First-principles data

[DFT-PBE] CdHgZnTe3 in P3m1, point defect Ga_Cd, 1 of 4 replaced (remark: doubtful: the moment doesn't fit the electron count, so bands are partly filled on this k-mesh): net spin magnetic moment per cell = 0.636 μ_B, maximum local spin moment = 0.101 μ_B
[DFT-PBEsol] Al4Sb3P in P-43m, point defect Sb_i^{0}, 32-atom supercell (remark: doubtful): net spin magnetic moment per cell = 0.497 μ_B, maximum local spin moment = 0.085 μ_B
[DFT-r2SCAN] AlSb in P3m1, point defect Pb_Al, 1 of 18 replaced (remark: doubtful): net spin magnetic moment per cell = 0.500 μ_B, maximum local spin moment = 0.037 μ_B
[DFT-PBE] CsMnCl3 in R3m, neutral Cs vacancy (site 3 of 3), 30-atom cell: net spin magnetic moment per cell = 9 μ_B, maximum local spin moment = 4.652 μ_B
[PBE+D3(BJ)] Sn3TiS4Se4 in P3m1, Sc substituting for Sn (site 3 of 3), 1 in 12 (remark: doubtful: the moment doesn't fit the electron count, so bands are partly filled on this k-mesh): net spin magnetic moment per cell = 0.513 μ_B, maximum local spin moment = 0.035 μ_B
[DFT-r2SCAN] Al2PAs in R3m, point defect Cd_Al (next to 4 As), 1 of 16 replaced (remark: doubtful: the moment doesn't fit the electron count, so bands are partly filled on this k-mesh): net spin magnetic moment per cell = 0.569 μ_B, maximum local spin moment = 0.085 μ_B
[DFT-PBEsol] SnSi5C6 in P3m1, point defect V_Sn^{0}, 48-atom supercell (remark: doubtful: the moment doesn't fit the electron count, so bands are partly filled on this k-mesh): net spin magnetic moment per cell = 1.125 μ_B, maximum local spin moment = 0.326 μ_B
[DFT-r2SCAN] rock-salt CsCl in Fm-3m, point defect V_Cl^{0}, 32-atom supercell (remark: doubtful): net spin magnetic moment per cell = 1 μ_B
[DFT-r2SCAN] Cu2Sb in P4/nmm, Fe substituting for Cu (12-fold site), 1 in 16 (remark: doubtful): net spin magnetic moment per cell = 2.518 μ_B
[DFT-PBE] 8H-ZnS, point defect Sb_S (site 4 of 4), 1 of 24 replaced (remark: doubtful: the moment doesn't fit the electron count, so bands are partly filled on this k-mesh): net spin magnetic moment per cell = 0.749 μ_B, maximum local spin moment = 0.338 μ_B
[DFT-r2SCAN] MnSe in C2/m, point defect Cl_Se, +2% biaxial strain in the (11-20) plane, 1/18 doping (remark: doubtful): net spin magnetic moment per cell = 0.000 μ_B, maximum local spin moment = 4.284 μ_B
[DFT-PBE] TaNbO5 in P2_1/m, point defect V_O^{0} (site 4 of 4), 28-atom supercell (remark: doubtful): net spin magnetic moment per cell = 0.206 μ_B, maximum local spin moment = 0.095 μ_B
[DFT-r2SCAN] Al2S3 in R-3c, point defect S_Al^{0}, 30-atom supercell: net spin magnetic moment per cell = 1 μ_B, maximum local spin moment = 0.292 μ_B
[PBEsol+D3(BJ)] Mg4Zn3O7 in C2/m, point defect V_Zn^{0} (site 2 of 2), 56-atom supercell (remark: doubtful: the moment doesn't fit the electron count, so bands are partly filled on this k-mesh): net spin magnetic moment per cell = 0.645 μ_B, maximum local spin moment = 0.102 μ_B
[DFT-PBEsol] InGaSe2, point defect Pb_In in a sheet, 1 of 9 replaced (remark: doubtful): net spin magnetic moment per cell = 0.500 μ_B, maximum local spin moment = 0.074 μ_B
[DFT-r2SCAN] Mg3NiF8 in P2/m, point defect V_F^{0} (site 1 of 4), 24-atom supercell: net spin magnetic moment per cell = 3.094 μ_B, maximum local spin moment = 1.489 μ_B